First-principles data

At the r2SCAN+rVV10 level, a neutral tantalum-site vacancy (V_{Ta}) (site 2 of 2) in orthorhombic ZrTa2MoS8 [No. 25] (24 atoms per supercell, pure elements as reference) (remark: doubtful: the cell, or its vacuum, may be too small for this result) shows a formation energy of 6.32 eV. According to PET-OMAD-S (machine-learned potential), a neutral zinc-on-platinum antisite defect (Zn_{Pt}) in hexagonal BaPtZn [No. 194] (36 atoms per supercell, pure elements as reference) has a formation energy of 1.31 eV. At the optB88-vdW level, a neutral chlorine-site vacancy (V_{Cl}) in monoclinic AlSCl [No. 11] (48 atoms per supercell, pure elements as reference) (remark: doubtful: it includes the strain energy of another functional's geometry) shows a formation energy of 3.74 eV. At the MACE-MPA-0 (machine-learned potential) level, a neutral Ga-on-Mn antisite in MnGaAl [P42/mmc] (24-atom cell, from the pure elements) shows a formation energy of 1.17 eV. According to r2SCAN meta-GGA, a neutral N vacancy (next to 3 Hf and 3 Y) in Y2Hf2N3 [C2/m] (35-atom cell, from the pure elements) (remark: doubtful) has a formation energy of 4.56 eV. At the SevenNet-0 (machine-learned potential) level, a neutral indium-site vacancy (V_{In}) in L21 CeCu2In (32 atoms per supercell, pure elements as reference) shows a formation energy of 2.15 eV. According to rev-vdW-DF2, a neutral sulfur-on-selenium antisite defect (S_{Se}) (site 2 of 2) in monoclinic In3Se2S [No. 12] (36 atoms per supercell, pure elements as reference) (remark: doubtful: it includes the strain energy of another functional's geometry) has a formation energy of -0.34 eV. According to r2SCAN+D3(BJ)-ATM, a neutral gold-site vacancy (V_{Au}) in orthorhombic SrLaAuSTe2 [No. 63] (36 atoms per supercell, pure elements as reference) has a formation energy of 0.49 eV. According to PET-OMat-S (machine-learned potential), a neutral copper-site vacancy (V_{Cu}) in tetragonal IrCu2Al3 [No. 123] (24 atoms per supercell, pure elements as reference) has a formation energy of 0.29 eV. At the r2SCAN+rVV10 level, a neutral Ag-on-Al antisite (site 3 of 6) in NiAgCu2Al6 [Cm] (30-atom cell, from the pure elements) shows a formation energy of 0.24 eV. According to r2SCAN+SOC, a neutral palladium-on-magnesium antisite defect (Pd_{Mg}) in cubic MgPt6Pd [No. 225] (32 atoms per supercell, pure elements as reference) (remark: doubtful) has a formation energy of 2.42 eV. At the SevenNet-l3i5 (machine-learned potential) level, a neutral Ta-on-Mo antisite in Ta4MoCr [P4/mmm] (24-atom cell, from the pure elements) shows a formation energy of 0.56 eV. According to DFT (PBEsol), a neutral germanium-on-magnesium antisite defect (Ge_{Mg}) in trigonal Mg3NiIn3Ge2 [No. 157] (27 atoms per supercell, pure elements as reference) has a formation energy of 0.74 eV. At the r2SCAN meta-GGA level, a neutral gallium-on-arsenic antisite defect (Ga_{As}) (site 1 of 4) in monoclinic Ga6AlAs4Sb3 [No. 8] (42 atoms per supercell, pure elements as reference) shows a formation energy of 1.96 eV. At the r2SCAN meta-GGA level, a neutral sulfur-on-phosphorus antisite defect (S_{P}) in orthorhombic CoPS [No. 31] (24 atoms per supercell, pure elements as reference) shows a formation energy of 0.78 eV. According to HSE06 hybrid DFT, a neutral platinum-on-titanium antisite defect (Pt_{Ti}) in tetragonal ZrTi2Pt9 [No. 123] (24 atoms per supercell, pure elements as reference) (remark: doubtful: it includes the strain energy of another functional's geometry) has a formation energy of 3.65 eV.